With GGA-PBEsol, we obtain for In$_{6}$PAs$_{4}$Sb [P3m1, no. 156] a calculated bandgap of 0.00 eV.

With PBEsol+D3(BJ), we obtain for BaCaCu$_{2}$O$_{4}$ (barium calcium copper oxide) [Amm2, no. 38] (at a pressure of 8 GPa) a calculated bandgap of 0.00 eV.

Calculations on gallium(III) arsenide (+1.6% uniaxial strain parallel to [110]) with DFT-LDA yield a calculated bandgap of 0.31 eV. Measurements on unstrained GaAs (cubic, F-43m) find a band gap of 1.4 eV (298 K).

Calculations on Zn4SeTe3 [P-4m2] with PBEsol+D3(BJ) yield a calculated bandgap of 1.07 eV.

Calculations on Te$_{2}$MoO$_{9}$ [Cmmm, no. 65] (at a pressure of 5 GPa) with PBE0@PBE yield a calculated bandgap of 2.52 eV.

Calculations on zinc-blende silver(I) chloride (+3% uniaxial strain parallel to [110]) with HSE06@PBE yield a calculated bandgap of 2.70 eV. Experiment gives unstrained AgCl (Fm-3m) a band gap of 3.2 eV (298 K).

With DFT-LDA, we obtain for w-boron nitride [P6$_{3}$mc, no. 186] a calculated bandgap of 4.91 eV. Measurements on BN (phase not stated) find a band gap of 6.4 eV (300 K, indirect).

Calculations on aluminum antimonate [P$\bar{4}$2$_{1}$m, no. 113] with HSE06@PBE yield a calculated bandgap of 4.12 eV.